First-principles data

At the SevenNet-l3i5 (machine-learned potential) level, Cs$_2$AuCl$_4$ (I4/mmm) shows a formation energy per atom of -1.31 eV/atom.
According to SevenNet-0 (machine-learned potential), PbTi2SnO6 (Fm-3m) (remark: without LO-TO splitting) has a highest-frequency Γ mode without LO–TO splitting of 786 cm^-1.
According to PBE, ordered Cd$_{0.5}$Zn$_{0.5}$S$_{0.5}$Se$_{0.5}$ (R3m) (remark: without LO-TO splitting) has a highest-frequency Γ mode without LO–TO splitting of 262 cm^-1.
At the PBE level, ordered In$_{0.5}$Ga$_{0.5}$As$_{0.5}$Sb$_{0.5}$ (Pmm2) shows an a-axis lattice constant of 4.354 Å, a lattice constant b of 4.385 Å, a c of 6.230 Å, a crystal density of 5.322 g/cm3 and a ⟨d$_{NN}$⟩ of 2.625 Å.
According to LDA, ordered CdS$_{0.25}$Se$_{0.25}$Te$_{0.5}$ (Pm) (pressure: 2 GPa) (remark: doubtful: the gap is so narrow that the bands may be crossed or inverted) has a calculated band gap of 0.03 eV.
According to WC, CuMoN$_2$ (P6$_3$/mmc) has a mean density of states in a window of roughly ±0.2 eV centred on E$_F$ of 0.941 states/eV per atom and a largest atomic spin magnetic moment of 0.000 μ_B.
According to MACE-MPA-0 (machine-learned potential), TaSiC2 (P3m1) has a frequency of the lowest Γ-point optical mode (negative values denote imaginary frequencies) of 27.46 cm^-1.
At the PET-OMat-S (machine-learned potential) level, VWN$_2$ (Pmm2) (uniaxial strain ε = -0.8% along [001]) shows a volume per atom of 9.5 Å³/atom.